Calculated properties

low-density non-crystalline InGaZnO4 (mass density 5.24 g/cm³), In atom (with a share of the trapped electrons; neighbours O at 2.13, 2.14 and 2.15 Å; nearest metal Ga at 2.64 Å; 2.62 Å from the defect) at interstitial H (charge -1; as a hydroxyl; nearest metals Zn at 2.5 Å, Ga at 2.5 Å, In at 2.6 Å, In at 2.7 Å and Zn at 3.0 Å) / r2SCAN (remark: not checked against measurements; a learned potential made the glass; metals trap two of the electrons, and in HSE06 such forms are almost never as stable as charge +1; includes a lasting rearrangement of the glass; without the cell's charged background, about 0.2 eV higher per unit of positive charge; with the core hole its sign may differ) / initial-state In 1s binding-energy shift (relative to its element's mean in the defect-free film) 0.35 eV / initial-state In 1s binding-energy shift (relative to the same atom without the defect) 0.49 eV